Simulation summary

We ran r2SCAN+rVV10 on BaCa2Te3 (space group P-3m1, trigonal) and found that its square root of the per-axis mean-square displacement (MSD) of Ba at 0 K is 0.040 Å, its square root of the per-axis mean-square displacement (MSD) of Ca at 0 K is 0.055 Å and its square root of the per-axis mean-square displacement (MSD) of Te at 0 K is 0.041 Å.

When CsBeCrSe3 (space group Cmcm) (at 300 K) is calculated with r2SCAN+rVV10, the phonon thermal conductivity along the a axis is 5.9 W m-1 K-1, the lattice thermal conductivity along the b axis is 1.1 W m-1 K-1 and the c-axis lattice thermal conductivity is 2.9 W m-1 K-1.

We ran r2SCAN on Nd2Fe2O3Se2 (space group I4/mmm, tetragonal) (at T = 600 K) and found that its phonon thermal conductivity along the a axis is 2.6 W m-1 K-1, its lattice thermal conductivity along the b axis is 2.6 W m-1 K-1 and its c-axis lattice thermal conductivity is 0.66 W m-1 K-1.

We ran r2SCAN+rVV10 on Mg2TeSe (space group I-42d, tetragonal) (at T = 300 K) and found that its lattice thermal conductivity (kL) is 10 W m-1 K-1, its isotopically pure κph is 10 W m-1 K-1, its lattice thermal conductivity including grain-boundary scattering (100 nm grains) is 4.7 W m-1 K-1, its phonon thermal diffusivity is 7.7 mm²/s, its volumetric heat capacity at constant volume is 1.30 MJ/(m³ K) and its heat-capacity-weighted anharmonic linewidth-to-frequency ratio in percent is 0.73.

When free carriers (electrons) in Na3GaF6 (sodium hexafluorogallate) (space group P21/c, monoclinic) is calculated with r2SCAN+SOC, the max. power factor/τ (T = 300 K) is 3.2 ×10¹⁰ W/(m K² s), the max. power factor/τ (T = 600 K) is 8.8 ×10¹⁰ W/(m K² s) and the max. power factor/τ (T = 900 K) is 16 ×10¹⁰ W/(m K² s).

When TeSe (space group P1, triclinic) (at T = 300 K) is calculated with r2SCAN+rVV10, the 100 × F_cubic/F_harmonic at classical thermal displacements is 20, the percent 4-phonon contribution to τ⁻¹ of heat-carrying phonons is 7 and the wave-like tunneling share of κL in percent is 4.

We ran r2SCAN+SOC on free carriers (electrons) in InMo3Se3 (space group P63/m, hexagonal) (remark: The undoped crystal's own electrons and holes change the coefficient by 10 μV/K or more up to 10²⁰ per cm³ at 300 K, up to 10²⁰ at 600 K and up to 10²¹ at 900 K, and the second set's often at heavier doping and lower temperature too. Those values, of which some even have their sign reversed, hang on the overlap, and on giving electrons and holes the same relaxation time. r2SCAN can close a real gap. HSE06 gives these bands no gap) and found that its Seebeck coefficient (1e+18 cm⁻³ doping, 900 K) is -3 μV K⁻¹, its Seebeck coefficient (1e+19 cm⁻³ doping, 900 K) is -3 μV K⁻¹, its Seebeck coefficient (1e+20 cm⁻³ doping, 900 K) is -2 μV K⁻¹ and its Seebeck coefficient (1e+21 cm⁻³ doping, 900 K) is -14 μV K⁻¹.

We ran r2SCAN on Y2BiO2 (space group I4/mmm, tetragonal) and found that its formation enthalpy is -2.9 eV per atom.